## Ni3InSn2 [P6/mmm]
PBEsol results
electronic DOS in a window of about ±0.2 eV centered on the Fermi energy: 0.375 states/eV per atom
VRH shear modulus G: 58.10 GPa
Young's modulus (Voigt–Reuss–Hill average): 151.3 GPa
elastic modulus C$_{11}$: 201.6 GPa
elastic modulus C$_{12}$: 101.8 GPa
elastic modulus C$_{13}$: 73.74 GPa

## Al$_{5}$CuMo$_{2}$ [P4/mmm]
r2SCAN results
electronic DOS in a window of about ±0.2 eV centered on the Fermi energy: 0.100 states/eV per atom

## Pd$_{2}$V [Immm], -0.8% uniaxial strain parallel to [001]
LDA results
electronic DOS in a window of about ±0.2 eV centered on the Fermi energy: 0.848 states/eV per atom
mean magnitude of the group velocity on the Fermi surface: 3.946 10⁵ m/s

## Hf2SbS [R3m]
optB86b-vdW results
electronic DOS in a window of about ±0.2 eV centered on the Fermi energy: 0.614 states/eV per atom
mean magnitude of the group velocity on the Fermi surface: 4.869 10⁵ m/s